1. reaction Ta(NH3)Cp(CO)2* → Ta(NH2)Cp(CO)2* + H* on N-terminated ε-TaN(10-11): rev-vdW-DF2 (remark: this method puts whole depositions too far uphill; a bond is so stretched that an adsorbate may be little more than its pieces; a pose with a barely broken bond is lower) reaction energy E_rxn, non-interacting separate adsorbates -1.41 eV
2. bond scission in SiF3* yielding SiF2* + F* on Si-terminated HfSi(210) (axes chosen so that b < c < a): r2SCAN+rVV10//rev-vdW-DF2 (remark: not checked against measurements) reaction energy E_rxn, non-interacting separate adsorbates 0.08 eV